Calculated properties

Formula  System  Method  Remark  Result
ZrO2:Sr (3.12 cat%) in the monoclinic P21/c phase with compensating V_O on 1.56% of sites  +1% biaxial strain relative to the polar phase's (001) plane, lowest-energy orientation for this phase, one Zr31SrO63 SQS cell  DFT (r2SCAN)  not checked against measurements  mean static relative permittivity at constant strain 21.2; static ε^S33 in the film frame, long axis along the normal and twofold axis in the plane 17.7; mean high-frequency relative permittivity 4.82; smallest principal static relative permittivity, strain-clamped 17.4; middle eigenvalue of the static dielectric tensor at fixed strain 22.9; maximum principal value of the clamped static dielectric tensor (constant strain) 23.4
perovskite-phase SrTiO3  (001) film at +3% biaxial strain, space group Ima2, pseudocubic axes a ≤ b, single domain at 0 K and fixed strain  DFT-PBEsol  the same calculation in r2SCAN+rVV10 missed its lab check; the cell is polar, so this may be a frozen ferroelectric's response; omits the quantum motion that keeps real SrTiO3 non-polar  average static dielectric constant 54.3; out-of-plane static dielectric constant 69.5; static dielectric tensor component εaa 46.7; εb(0) 46.7; static relative permittivity along the c axis 69.5
rutile TiO2  (001) film strained 50% of the way to the lattice of MoO2, space group I-4, the ideal rutile cell's axes a ≤ b, single domain at 0 K and fixed strain  DFT-PBEsol  the same calculation in r2SCAN+rVV10 missed its lab check; undoped rutile TiO2 comes out much too soft  average static dielectric constant 149; out-of-plane static dielectric constant 234; static dielectric tensor component εaa 106; εb(0) 106; static relative permittivity along the c axis 234
monoclinic (P21/c) HfO2 with Y on 12.5% of the cation sites and F on 6.25% of the anion sites  stress-free, one quasi-random Hf28Y4O60F4 cell  hybrid DFT (HSE06)  -  mean static relative permittivity at constant strain 16.3; smallest principal static relative permittivity, strain-clamped 14.2; middle eigenvalue of the static dielectric tensor at fixed strain 16.9; maximum principal value of the clamped static dielectric tensor (constant strain) 17.8
tetragonal-phase Hf0.5Zr0.5O2 with space group P42/nmc  +1% biaxial strain relative to the polar phase's (101) plane, lowest-energy orientation for this phase, one Hf16Zr16O64 SQS cell  DFT-PBEsol  the same calculation in r2SCAN+rVV10 missed its lab check  mean static relative permittivity at constant strain 65.3; out-of-plane static dielectric constant (constant strain, fourfold axis ~45° from the surface normal) 51.6; smallest principal static relative permittivity, strain-clamped 18.6; middle eigenvalue of the static dielectric tensor at fixed strain 84.0; maximum principal value of the clamped static dielectric tensor (constant strain) 93.3
polar orthorhombic (space group No. 29) HfO2 co-substituted with Al (12.5% of cation sites) and Ce (6.25% of cation sites) plus compensating O-site vacancies (3.12% of O sites)  stress-free, Hf26Al4Ce2O62 SQS supercell, one configuration  DFT-PBEsol  -  mean static relative permittivity at constant strain 26.3; εaa(0) at fixed strain, a being the long axis 21.6; constant-strain static dielectric constant, b-axis component 25.3; low-frequency dielectric constant along [001], the polar axis, at constant strain 32.1
baddeleyite-type (P21/c) HfO2 with La substituting 6.25% of the cations, dopant-compensating vacancies on 1.56% of the O sites and additional uncompensated vacancies on 1.56% of the O sites  stress-free, Hf30La2O62 SQS supercell, one configuration  hybrid DFT (HSE06)  not checked against measurements  mean static relative permittivity at constant strain 18.0; mean high-frequency relative permittivity 4.42; smallest principal static relative permittivity, strain-clamped 15.4; middle eigenvalue of the static dielectric tensor at fixed strain 18.6; maximum principal value of the clamped static dielectric tensor (constant strain) 20.2
Ba-doped SrTiO3 perovskite (1 Ba replacing Sr per 4 f.u.)  (110) film clamped to the lattice of SrRuO3, space group Pm, pseudocubic axes a ≤ b, single domain at 0 K and fixed strain  r2SCAN+rVV10 with PBEsol's Born charges and ε∞  this method missed its lab check; functionals disagree over twofold along one direction; functionals give different space groups; for one orientation of the dopants; the cell is polar, so this may be a frozen ferroelectric's response; omits the quantum motion that keeps real SrTiO3 non-polar  average static dielectric constant 305; out-of-plane static dielectric constant 125; static dielectric tensor component εaa 152; εb(0) 152; static relative permittivity along the c axis 610
monoclinic Hf0.5Zr0.5O2 of space group P21/c doped with La (3.12% of cation sites) and Sc (3.12% of cation sites), compensated by vacancies on 1.56% of O sites  stress-free, Hf15Zr15LaScO63 SQS supercell, one configuration  hybrid DFT (HSE06)  -  mean static relative permittivity at constant strain 18.6; smallest principal static relative permittivity, strain-clamped 16.0; middle eigenvalue of the static dielectric tensor at fixed strain 19.3; maximum principal value of the clamped static dielectric tensor (constant strain) 20.4
polar orthorhombic (Pca21) ZrO2 with Be on 6.25% of the cation sites and compensating vacancies on 3.12% of the O sites  stress-free, Zr30Be2O62 SQS supercell, one configuration  r2SCAN+rVV10  -  mean static relative permittivity at constant strain 23.2; εaa(0) at fixed strain, a being the long axis 20.2; constant-strain static dielectric constant, b-axis component 24.3; low-frequency dielectric constant along [001], the polar axis, at constant strain 24.9
Lu-substituted anatase TiO2 with 2 Lu on the Ti sublattice and 1 vacancy on the O sublattice per 8 f.u.  energetically most favorable arrangement found, stress-free cell (P1), referred to ideal anatase axes with a ≤ b, mechanically clamped single-domain response at 0 K  DFT (LDA)  the same calculation in r2SCAN+rVV10 missed its lab check; the anatase cell is probably only metastable; the anatase cell is partly reconstructed  average static dielectric constant 18.7; static dielectric tensor component εaa 15.6; εb(0) 20.8; static relative permittivity along the c axis 19.7
ZrO2:Gd (12.5 cat%) in the monoclinic P21/c phase with compensating V_O on 3.12% of sites  -2% biaxial strain relative to the polar phase's (001) plane, lowest-energy orientation for this phase, one Zr28Gd4O62 SQS cell  DFT (LDA)  not checked against measurements  mean static relative permittivity at constant strain 18.5; static ε^S33 in the film frame, long axis along the normal and twofold axis in the plane 16.3; mean high-frequency relative permittivity 5.17; smallest principal static relative permittivity, strain-clamped 16.2; middle eigenvalue of the static dielectric tensor at fixed strain 19.0; maximum principal value of the clamped static dielectric tensor (constant strain) 20.2
P42/nmc tetragonal HfO2, Al on 12.5% of cation sites, compensating O vacancies on 3.12% of O sites  +2% biaxial strain relative to the polar phase's (111) plane, lowest-energy orientation for this phase, one Hf28Al4O62 SQS cell  r2SCAN+rVV10  this method missed its lab check; the tetragonal cell is distorted, and is tetragonal only on average  mean static relative permittivity at constant strain 25.8; out-of-plane static dielectric constant (constant strain, fourfold axis ~55° from the surface normal) 23.9; smallest principal static relative permittivity, strain-clamped 17.9; middle eigenvalue of the static dielectric tensor at fixed strain 27.1; maximum principal value of the clamped static dielectric tensor (constant strain) 32.4
P42/nmc tetragonal Hf0.5Zr0.5O2, Sr on 6.25% of cation sites, compensating O vacancies on 3.12% of O sites  0% biaxial strain relative to the polar phase's (001) plane, lowest-energy orientation for this phase, one Hf15Zr15Sr2O62 SQS cell  DFT (LDA)  the same calculation in r2SCAN+rVV10 missed its lab check; the tetragonal cell is distorted, and is tetragonal only on average  mean static relative permittivity at constant strain 30.5; clamped static out-of-plane κ for a fourfold axis lying in the film plane 33.6; smallest principal static relative permittivity, strain-clamped 25.8; middle eigenvalue of the static dielectric tensor at fixed strain 29.0; maximum principal value of the clamped static dielectric tensor (constant strain) 36.6
monoclinic (P21/c) HfO2 with N on 1.56% of the anion sites and F on 1.56% of the anion sites  Hf32O62NF supercell, cell shape and volume relaxed to zero stress  r2SCAN+rVV10  -  mean static relative permittivity at constant strain 17.2; smallest principal static relative permittivity, strain-clamped 14.3; middle eigenvalue of the static dielectric tensor at fixed strain 17.9; maximum principal value of the clamped static dielectric tensor (constant strain) 19.3
tungsten-doped TiO2 (anatase) with titanium vacancies (Ti sites per 8 f.u.: 2 substituted, 1 empty)  energetically most favorable arrangement found, stress-free cell (P2), referred to ideal anatase axes with a ≤ b, mechanically clamped single-domain response at 0 K  r2SCAN+rVV10 with PBEsol's Born charges and ε∞  this method missed its lab check; the cell is polar, so this may be a frozen ferroelectric's response  average static dielectric constant 40.3; static dielectric tensor component εaa 50.4; εb(0) 50.4; static relative permittivity along the c axis 20.0
Hf0.5Zr0.5O2:Ba (6.25 cat%) in the monoclinic P21/c phase with compensating V_O on 3.12% of sites  -2% biaxial strain relative to the polar phase's (111) plane, lowest-energy orientation for this phase, one Hf15Zr15Ba2O62 SQS cell  DFT (r2SCAN)  not checked against measurements  mean static relative permittivity at constant strain 20.5; static permittivity normal to the film at fixed strain, with its long axis at about 55° to the film's normal, its twofold axis at about 55° to the film's normal and the normal within its acute angle 20.4; mean high-frequency relative permittivity 4.65; smallest principal static relative permittivity, strain-clamped 16.0; middle eigenvalue of the static dielectric tensor at fixed strain 21.3; maximum principal value of the clamped static dielectric tensor (constant strain) 24.2
Sc/V co-doped tetragonal ZrO2 (P42/nmc) with 6.25% Sc and 6.25% V on the cation sites  stress-free, Zr28Sc2V2O64 SQS supercell, one configuration  r2SCAN+rVV10  this method missed its lab check; the cell is held, and may deform if free  mean static relative permittivity at constant strain 40.6; smallest principal static relative permittivity, strain-clamped 21.7; middle eigenvalue of the static dielectric tensor at fixed strain 43.7; maximum principal value of the clamped static dielectric tensor (constant strain) 56.6
P42/nmc tetragonal ZrO2, Mg on 3.12% of cation sites, compensating O vacancies on 1.56% of O sites  +3% biaxial strain relative to the polar phase's (111) plane, lowest-energy orientation for this phase, one Zr31MgO63 SQS cell  r2SCAN+rVV10  this method missed its lab check; the tetragonal cell is distorted, and is tetragonal only on average  mean static relative permittivity at constant strain 32.9; out-of-plane static dielectric constant (constant strain, fourfold axis ~55° from the surface normal) 25.3; smallest principal static relative permittivity, strain-clamped 20.0; middle eigenvalue of the static dielectric tensor at fixed strain 30.2; maximum principal value of the clamped static dielectric tensor (constant strain) 48.4
(Al, Li) co-doped rutile TiO2 (2 Ti-site Al and 2 interstitial Li in 8 f.u.)  most stable configuration found, fully relaxed cell, C2 symmetry, parent rutile axes a ≤ b, monodomain response at 0 K and fixed strain  DFT-PBEsol  the same calculation in r2SCAN+rVV10 missed its lab check; undoped rutile TiO2 comes out much too soft  average static dielectric constant 38.3; static dielectric tensor component εaa 29.5; εb(0) 30.0; static relative permittivity along the c axis 55.4
rutile TiO2 with 2 Sc for Ti and 1 O vacancy in 12 formula units  lowest arrangement found, stress-free, space group Pm, the ideal rutile cell's axes a ≤ b, single domain at 0 K and fixed strain  DFT (LDA)  the same calculation in r2SCAN+rVV10 missed its lab check; the rutile cell can't hold a distortion that may lower it; the cell is polar, so this may be a frozen ferroelectric's response; undoped rutile TiO2 comes out much too soft  average static dielectric constant 75.9; static dielectric tensor component εaa 62.1; εb(0) 62.1; static relative permittivity along the c axis 104
cation-codoped polar orthorhombic ZrO2 containing Ba (6.25% of cation sites) and W (6.25% of cation sites)  stress-free, Zr28Ba2W2O64 SQS supercell, one configuration  DFT-PBEsol  linear only in small fields; functionals disagree widely  mean static relative permittivity at constant strain 34.5; εaa(0) at fixed strain, a being the long axis 26.2; constant-strain static dielectric constant, b-axis component 37.2; low-frequency dielectric constant along [001], the polar axis, at constant strain 40.1
polar Pca2₁ HfO2 with cation-site Nb and anion-site N fractions of 6.25% and 3.12% respectively  stress-free, Hf30Nb2O62N2 SQS supercell, one configuration  DFT-PBEsol  -  mean static relative permittivity at constant strain 23.6; εaa(0) at fixed strain, a being the long axis 20.6; constant-strain static dielectric constant, b-axis component 26.1; low-frequency dielectric constant along [001], the polar axis, at constant strain 24.2
Sn:ZrO2, tetragonal P42/nmc, 3.12% cation-site substitution with 1.56% O-site vacancies that are not charge-compensated  stress-free, Zr31SnO63 SQS supercell, one configuration  hybrid DFT (HSE06)  the same calculation in r2SCAN+rVV10 missed its lab check  mean static relative permittivity at constant strain 51.8; smallest principal static relative permittivity, strain-clamped 19.2; middle eigenvalue of the static dielectric tensor at fixed strain 67.5; maximum principal value of the clamped static dielectric tensor (constant strain) 68.7
P42/nmc tetragonal HfO2, Ba on 3.12% of cation sites, compensating O vacancies on 1.56% of O sites  +1% biaxial strain relative to the polar phase's (111) plane, lowest-energy orientation for this phase, one Hf31BaO63 SQS cell  DFT (LDA)  the same calculation in r2SCAN+rVV10 missed its lab check; the tetragonal cell is distorted, and is tetragonal only on average  mean static relative permittivity at constant strain 31.4; out-of-plane static dielectric constant (constant strain, fourfold axis ~55° from the surface normal) 27.1; smallest principal static relative permittivity, strain-clamped 26.1; middle eigenvalue of the static dielectric tensor at fixed strain 27.8; maximum principal value of the clamped static dielectric tensor (constant strain) 40.2
ZrO2:Lu (6.25 cat%) in the monoclinic P21/c phase with compensating V_O on 1.56% of sites  stress-free, Zr30Lu2O63 SQS supercell, one configuration  hybrid DFT (HSE06)  -  mean static relative permittivity at constant strain 19.0; smallest principal static relative permittivity, strain-clamped 16.2; middle eigenvalue of the static dielectric tensor at fixed strain 19.7; maximum principal value of the clamped static dielectric tensor (constant strain) 21.1
Ce-alloyed polar Pca2₁ HfO2 with Ce on 37.5% of cation sites  stress-free, Hf20Ce12O64 SQS supercell, one configuration  r2SCAN+rVV10  the polar phase is strongly distorted; linear only in small fields  mean static relative permittivity at constant strain 37.2; εaa(0) at fixed strain, a being the long axis 24.7; constant-strain static dielectric constant, b-axis component 30.3; low-frequency dielectric constant along [001], the polar axis, at constant strain 56.6
monoclinic (P21/c) ZrO2 with N on 3.12% of the anion sites and compensating vacancies on 1.56% of the O sites  clamped to the polar phase's (001) plane at -2% biaxial strain, in its own lowest orientation, Zr32O61N2 cell  DFT (r2SCAN)  not checked against measurements  mean static relative permittivity at constant strain 19.1; static ε^S33 in the film frame, long axis along the normal and twofold axis in the plane 16.7; mean high-frequency relative permittivity 4.96; smallest principal static relative permittivity, strain-clamped 16.3; middle eigenvalue of the static dielectric tensor at fixed strain 20.3; maximum principal value of the clamped static dielectric tensor (constant strain) 20.6
polar orthorhombic (Pca21) Hf0.5Zr0.5O2 with Sc on 6.25% of the cation sites and compensating vacancies on 1.56% of the O sites  (001) film at -2% biaxial strain, one quasi-random Hf15Zr15Sc2O63 cell  DFT (r2SCAN)  not checked against measurements  mean static relative permittivity at constant strain 21.8; static dielectric constant normal to the film at fixed strain 24.2; mean high-frequency relative permittivity 4.84; εaa(0) at fixed strain, a being the long axis 19.0; constant-strain static dielectric constant, b-axis component 22.3; low-frequency dielectric constant along [001], the polar axis, at constant strain 24.2
P42/nmc tetragonal Hf0.5Zr0.5O2, Y on 12.5% of cation sites, compensating O vacancies on 3.12% of O sites  0% biaxial strain relative to the polar phase's (001) plane, lowest-energy orientation for this phase, one Hf14Zr14Y4O62 SQS cell  DFT (LDA)  the same calculation in r2SCAN+rVV10 missed its lab check; the tetragonal cell is distorted, and is tetragonal only on average  mean static relative permittivity at constant strain 29.8; clamped static out-of-plane κ for a fourfold axis lying in the film plane 31.4; smallest principal static relative permittivity, strain-clamped 24.8; middle eigenvalue of the static dielectric tensor at fixed strain 29.2; maximum principal value of the clamped static dielectric tensor (constant strain) 35.4
polar orthorhombic (Pca21) ZrO2 with Lu on 12.5% of the cation sites and compensating vacancies on 3.12% of the O sites  stress-free, Zr28Lu4O62 SQS supercell, one configuration  DFT (LDA)  the polar phase is strongly distorted; the atoms moved further after the cell was relaxed, which leaves some stress  mean static relative permittivity at constant strain 36.0; εaa(0) at fixed strain, a being the long axis 22.1; constant-strain static dielectric constant, b-axis component 27.7; low-frequency dielectric constant along [001], the polar axis, at constant strain 58.0
vacancy-containing SrTiO3 perovskite (1 Sr-site and 1 O-site vacancy in 4 formula units)  lowest-energy ordering found, stress-free Cm structure, pseudocubic setting with a ≤ b ≤ c, clamped single-domain response at 0 K  DFT (LDA)  the same calculation in r2SCAN+rVV10 missed its lab check; a very soft mode makes the permittivity uncertain along one axis; functionals disagree over twofold along one direction; functionals disagree on whether it's polar; the cell is polar, so this may be a frozen ferroelectric's response; omits the quantum motion that keeps real SrTiO3 non-polar  average static dielectric constant 157; static dielectric tensor component εaa 38.7; εb(0) 21.9; static relative permittivity along the c axis 410